rubidium lithium manganese bromide Rb$_2$LiMnBr$_6$ (space group P$\bar{3}$m1, No. 164) by hybrid DFT (HSE06) → calculated E$_{gap}$ 0.0 eV
copper palladium scandium oxide CuPdScO$_4$ (space group Imma, No. 74) by hybrid DFT (HSE06) → calculated E$_{gap}$ 0.9 eV